DFT results

| Compound | System | Method | Remark | Built-in voltage (top electron barrier minus bottom, at zero displacement field) [V] |
|---|---|---|---|---|
| a shorted capacitor of polar (Pca21) Hf0.5Zr0.5O2 (001) between Ti-ended TiN(111) electrodes | 8 cation planes thick, ordered alloy, rock-salt TiN strained to fit the film, abrupt single-domain model, polarization counted from cubic fluorite, with 1/2 N added for each outermost cation at its top interface | r²SCAN+rVV10 | not checked against measurements; a band edge is near the Fermi level in r2SCAN+rVV10, so carriers may spill into the film; electrons in the film probably pin an interface's barrier; such voltages were far off in lab checks, mostly with the wrong sign | 0.13 |
| ferroelectric Pca2_1 HfO<sub>2</sub>(111) film sandwiched between Ru(0001) electrodes under short-circuit conditions | 6 cation planes thick, hcp Ru strained to fit the film, abrupt single-domain model, polarization counted from cubic fluorite, with 1/2 O removed and 1/2 F added for each outermost cation at its top interface | r²SCAN+rVV10 | not checked against measurements; such voltages were far off in lab checks, mostly with the wrong sign | -0.16 |
| short-circuited TiN(111)/wz-AlN(0001)/TiN(111) heterostructure with each electrode terminated by its Ti plane | 8 cation planes thick, rock-salt TiN strained to fit the film, abrupt single-domain model, with 2/3 N added for each outermost cation at its top interface | r²SCAN+rVV10 | not checked against measurements; an electrode reconstructed; such voltages were far off in lab checks, mostly with the wrong sign | 0.72 |
| ferroelectric t-PbTiO<sub>3</sub>(001) (P4mm) between (001)-oriented platinum plates with no voltage across them | PbO-terminated, 17 cation planes thick, fcc Pt electrodes lattice-matched to the film, sharp monodomain model, top interface's terminal cations fully replaced by Ba | PBEsol on r²SCAN+rVV10 geometries | not checked against measurements; carriers spilled into the film in r2SCAN+rVV10, so barriers and fields reflect a pinned band edge, not the interface; such voltages were far off in lab checks, mostly with the wrong sign | -0.38 |
| polar Pca2_1 Hf<sub>0.5</sub>Zr<sub>0.5</sub>O<sub>2</sub>(001) slab between the Ta faces of two TaN(111) electrodes shorted together | 8 cation planes thick, ordered alloy, rock-salt TaN strained to fit the film, abrupt single-domain model, polarization counted from cubic fluorite, with 1 O removed for each outermost cation at its top interface | RPBE on r²SCAN+rVV10 geometries | not checked against measurements; an electrode reconstructed; such voltages were far off in lab checks, mostly with the wrong sign | -0.35 |
| a shorted capacitor of polar (Pca21) Hf0.5Zr0.5O2 (111) between Rh(111) electrodes | 6 cation planes thick, ordered alloy, fcc Rh strained to fit the film, abrupt single-domain model, polarization counted from cubic fluorite, with 1/2 O added for each outermost cation at its top interface | r²SCAN+rVV10 | not checked against measurements; such voltages were far off in lab checks, mostly with the wrong sign | 0.51 |
| ferroelectric Pca2_1 Hf<sub>0.5</sub>Zr<sub>0.5</sub>O<sub>2</sub>(001) film sandwiched between W(110) electrodes under short-circuit conditions | bcc W strained to fit an ordered-alloy film of 8 cation layers, sharp interfaces, single domain, P defined relative to cubic fluorite, additional O incorporated at the top-electrode interface (1/2 per outermost cation) | r²SCAN+rVV10 | not checked against measurements; such voltages were far off in lab checks, mostly with the wrong sign | -0.20 |
| Pca2_1 Hf<sub>0.5</sub>Zr<sub>0.5</sub>O<sub>2</sub>(001) ferroelectric capacitor with RuAl(110) top and bottom electrodes in short circuit | 8 cation planes thick, ordered alloy, CsCl-type RuAl strained to fit the film, abrupt single-domain model, polarization counted from cubic fluorite, with 1/2 O added and 1/2 H added for each outermost cation at its top interface | TASK on r²SCAN+rVV10 geometries | not checked against measurements; such voltages were far off in lab checks, mostly with the wrong sign | 0.06 |